DFT results

At the LDA level, BiCa₄Te₂Br (I4/mmm, tetragonal) (at 0.5 GPa) shows a lowest zone-center optical phonon frequency (negative if imaginary) of 52.98 1/cm.